Pb2BiF7 (I4), element: F, temperature: 800, vacancies: 4
functional: PET-MAD corrected by r²SCAN, by classical dynamics
log₁₀ D*(F) (value or upper bound, 800 K, 4% F vacancies, MD with a DFT-corrected MLIP): -5.45 cm²/s
base-10 logarithm of the fluorine ion conductivity (or its upper limit) at 800 K with 4% vacancies on the fluorine sublattice from molecular dynamics using a DFT-corrected interatomic potential: -0.40 S/cm